r2SCAN meta-GGA gives an O atom (bonded to 2 Ga and 1 Zn; 3.67 Å from the defect) at interstitial H (charge +1; as a hydroxyl; nearest metals Ga at 2.4 Å, Ga at 2.4 Å, Ga at 2.5 Å, Ga at 2.9 Å and Zn at 3.1 Å) in amorphous gallium zinc oxide with an atomic Ga:Zn ratio of 5:1 (remark: such values missed their lab check; a learned potential made the glass) a quadrupole coupling C_Q of ¹⁷O of 6.20 MHz and a field-gradient asymmetry η of 0.18.
r2SCAN meta-GGA gives He bound to the Ti vacancy in TiSi (Pnma) (He next to 7 Si and 6 Ti) a vibrational energy ħω of He in the fixed host (lowest of three modes) of 58 meV, a vibrational energy ħω of He in the fixed host (middle of three modes) of 58 meV and a vibrational energy ħω of He in the fixed host (highest of three modes) of 67 meV.